Calculated properties

Q: What does r2SCAN give for the orthorhombic AgInS₂ (011) surface?
A: The specific surface energy is 0.45 J m⁻².

Task: estimate the HSE06 result for CNAS (Ca₃Al₃NbSi₂O₁₄) (remark: or more).
Answer: HSE06 conduction-band effective mass in the heavy-mass direction 50 m_e